Calculated properties

DD-r2SCANH gives Ti₃Br₂Cl₄ (P1) a calculated band gap of 1.26 eV.